First-principles data

| Compound | Space group | Case | Theory | Remark | Result |
|---|---|---|---|---|---|
| Cs2ThI6(0001) | P-3m1 | 20.5 Å slab | HSE06 | - | calculated band gap 4.12 eV |
| AlB2-type scandium diboride | - | N_B center, sublattice concentration 1/16 | PBEsol | - | density of states within about 0.4 eV of the Fermi level 0.279 states/eV per atom |
| Fe3Ni8(001) | C2/m | 8.6 Å slab | HSE06 | doubtful: the cells may be in different spin or electronic states, so their differences needn't come from the stated change | net magnetic moment 1.56 μB per atom |
| Ru4Co4Ni3Rh | Fmm2 | - | PBEsol | - | mean distance from Rh to its 12 nearest neighbours 2.578 Å |
| YCoAl2(001) | Cmcm | 3.5 Å slab | r²SCAN | doubtful | density of states within about 0.2 eV of the Fermi level 0.906 states/eV per atom |
| HfPtGe | P-62m | (10-10) surface, 11.6 Å film | HSE06 | - | work function 3.77 eV |
| Pb3SeTe2(010) | Pmmn | 12.7 Å slab | HSE12 | - | ionization potential 4.90 eV |
| Nb5Ru | P4/mmm | - | HISS | - | density of states within about 0.2 eV of the Fermi level 0.624 states/eV per atom |